Computed values

Experiment gives PtSi (Pnma) a band gap of 0 eV (B31, a metal, no gap). DFT-r2SCAN gives orthorhombic PtSi [Pnma] a calculated E_g of 0.0 eV.

r2SCAN+rVV10 predicts that cubic ZnSnF6 [Fm-3m] has a calculated E_g of 4.3 eV.

Experiment gives BiOCl (P4/nmm) a band gap of 3.2 eV (tetragonal). r2SCAN+rVV10 predicts that tetragonal BiOCl [P4/nmm] has a calculated E_g of 3.0 eV.

As measured, La2O3 (P-3m1) has a band gap of 6.0 eV (indirect, approximate). PBE0 predicts that hexagonal La2O3 has a calculated E_g of 6.0 eV.